Computed values

crystal & space group & method & mean electron effective mass [m_e] \\
\hline
hexagonal AlB₅As₆ & P6̄m2 & PBE+D3(BJ) & 0.30 \\